DFT (PBEsol) predicts that Cu3 S2 Te2 V1 [Cmm2] has a formation energy per atom of -0.42 eV atom⁻¹.